DFT results

When a (10-11)-oriented surface of VFe<sub>4</sub>AlSi<sub>2</sub> (R-3m) (Fe termination above Si, Fe and V, from the bulk band edges) is calculated with HSE, the VBM depth below vacuum is 4.29 eV.
We ran HSE on aluminum on the gallium site neighboring a gallium vacancy defect in β-gallium sesquioxide (remark: Al_Ga–v_Ga(+1) can rearrange into a lower defect; Al_Ga–v_Ga can rearrange into a lower defect; another spin is within 0.1 eV) and found that its total magnetisation (charge state +1) is 2 Bohr magnetons.